DFT results

According to HSE06 (partly with r2SCAN force constants) + T-matrix, C on Be's site in wurtzite BeO (P63mc) (charge +2) (remark: not checked against measurements; the defect's scattering is probably a little low; a charged defect's resonance can depend on the cell's size) has a lowest phonon scattering resonance frequency (sharp or broad) from phase-shift analysis of 13 THz.